Calculated properties

| Crystal | Case | Functional | Remark | Result |
|---|---|---|---|---|
| aqueous HF/H3PO4 etching of the Si-O bond of Si(OH)2F-OH | extra explicit H2O: 3, etchant: 1 mol/L, preassociated, mechanism: associative | r2SCAN-D4/SMD//B3LYP-D4 | this method missed its lab check; the change with temperature is unreliable | log₁₀(k_TST/s⁻¹) per bond (80 °C, [preassociated etchant] = 1 M) 6.3; log₁₀(k_TST/s⁻¹) per bond (160 °C, [preassociated etchant] = 1 M) 5.5 |
| Si–O bond cleavage of SiH(CH3)2–OSiH3 by HF in aqueous solution (cluster model of a silylated oxide or low-k dielectric film) | microsolvated by 3 extra waters, 1 mol/L etchant, associative route | ωB97M-V/C-PCM//B3LYP-D4 | this method missed its lab check; the change with temperature is unreliable | common logarithm of the transition-state theory (TST) rate per bond per second in 1 molar etchant at 80 °C -3.1 |
| the aqueous cleavage of the Hf-N bond of Hf(NH2)3-NHHf(NH2)3 (a cluster model of a nitrogen-rich nitride of Hf) by HF with H3O⁺ | 3 further explicit waters, etchant at 1 mol/L, its parts already together, a path on which the metal first binds the new group | ωB97M-V/C-PCM//B3LYP-D4 | this method missed its lab check; the change with temperature is unreliable; the metal has fewer neighbors than in many solids, so may react far more easily than its film; the metal may hold too few waters; ωB97M-V's barriers on metals are below measured ones; forms with a further bridge, which can be much lower, were left out | log₁₀(k_TST/s⁻¹) per bond (80 °C, [preassociated etchant] = 1 M) 6.9 |
| the aqueous cleavage of the Ge-Ge bond of GeH2(GeH3)-GeH3 (a cluster model of germanium) by OH⁻ | 6 further explicit waters, etchant at 1 mol/L, direct path with no adduct | PBE0-D3(BJ)/SMD//B3LYP-D4 | this method missed its lab check; the change with temperature is unreliable; ωB97M-V's barriers for Ge and SiGe are far above those from measured etch rates | common logarithm of the transition-state theory (TST) rate per bond per second in 1 molar etchant at 80 °C -3.9 |
| Si–Si backbond rupture by HF in an aqueous medium at a Si(100) site modeled as SiH2-Si on an edge of a Si10 cage with H termination | microsolvated by 3 extra waters, 1 mol/L etchant, associative route | r2SCAN-D4/SMD//B3LYP-D4 | this method missed its lab check; the change with temperature is unreliable; rough, as its top isn't a saddle | common logarithm of the transition-state theory (TST) rate per bond per second in 1 molar etchant at 80 °C -3.0 |
| Si-O bond-breaking step in the aqueous etch of Si(CH3)2(OH)-OSi(OH)3 (low-k organosilicate glass cluster model) by two HF | extra explicit H2O: 3, etchant: 1 mol/L, preassociated, mechanism: associative | r2SCAN-D4/SMD//B3LYP-D4 | this method missed its lab check; the change with temperature is unreliable | log₁₀(k_TST/s⁻¹) per bond (80 °C, [preassociated etchant] = 1 M) 1.9 |
| the aqueous oxidation of the Si-H bond of Si(OSiH3)2(SiH3)-H (a cluster model of silicon's native oxide) by ClO⁻ | 3 further explicit waters, etchant at 1 mol/L, multistep oxidation | ωB97M-V/C-PCM//B3LYP-D4 | this method missed its lab check; the change with temperature is unreliable; only the oxidant's O transfer was searched, and its Cl transfer may be much faster | common logarithm of the transition-state theory (TST) rate per bond per second in 1 molar etchant at 80 °C 1.4 |
| breaking of the Si-O bond in a cluster model of SiO2, Si(OSiH3)3-OH, on reaction with NH2O⁻ in the aqueous phase | microsolvated by 3 extra waters, 1 mol/L etchant, associative route | LC-ωPBE-D3(BJ)/SMD//B3LYP-D4 | this method missed its lab check; the change with temperature is unreliable | common logarithm of the transition-state theory (TST) rate per bond per second in 1 molar etchant at 80 °C -1.0 |
| the aqueous cleavage of the Ge-O bond of GeF3-OSiH3 (a cluster model of SiGe's oxide) by HF with H3O⁺ | 3 further explicit waters, etchant at 1 mol/L, its parts already together, associative path | LC-ωPBE-D3(BJ)/SMD//B3LYP-D4 | this method missed its lab check; the change with temperature is unreliable; the vibrations don't confirm a saddle | log₁₀(k_TST/s⁻¹) per bond (80 °C, [preassociated etchant] = 1 M) 6.3 |
| aqueous cleavage of the Si-O bond of Si(NH2)3-OSiH3 (a cluster model of silicon oxynitride) by HO2⁻ (keeping its O-O bond) | microsolvated by 3 extra waters, 1 mol/L etchant, associative route | ωB97M-V/C-PCM//B3LYP-D4 | this method missed its lab check; the change with temperature is unreliable; probably overstates the barrier, as another protonated group would leave first | common logarithm of the transition-state theory (TST) rate per bond per second in 1 molar etchant at 80 °C 1.7 |
| HCl-induced rupture of the Zn–O bond of Zn(OH)(H2O)2–OIn(OH)2(H2O) in aqueous medium (cluster representing an oxide of In, Ga, Zn or Sn, like IGZO or ITO) | via initial addition of the incoming ligand to the metal, 1 M etchant as a preformed complex, 3 added explicit waters | LC-ωPBE-D3(BJ)/SMD//B3LYP-D4 | this method missed its lab check; the change with temperature is unreliable; the metal has fewer neighbors than in many solids, so may react far more easily than its film; the metal may hold too few waters; ωB97M-V's barriers on metals are below measured ones; forms with a further bridge, which can be much lower, were left out | log₁₀(k_TST/s⁻¹) per bond (80 °C, [preassociated etchant] = 1 M) 6.0 |
| cleavage of the Sn–O bond by H3PO4 in water for the Sn(OH)3-OSn(OH)3 cluster model of SnO2 | microsolvated by 3 extra waters, 1 mol/L etchant, metal binds the entering ligand first | r2SCAN-D4/SMD//B3LYP-D4 | this method missed its lab check; the change with temperature is unreliable; the metal has fewer neighbors than in many solids, so may react far more easily than its film; the metal may hold too few waters; ωB97M-V's barriers on metals are below measured ones; forms with a further bridge, which can be much lower, were left out | common logarithm of the transition-state theory (TST) rate per bond per second in 1 molar etchant at 80 °C 5.8; common logarithm of the transition-state theory (TST) rate per bond per second in 1 molar etchant at 160 °C 7.2 |